DFT results

Pt₄S₄TeSe₃, 2D form by GGA-PBEsol (remark: doubtful: the cell and its end members may not have kept one structure) => energy of mixing from PtSSe and PtSTe as such sheets -0.002 meV/atom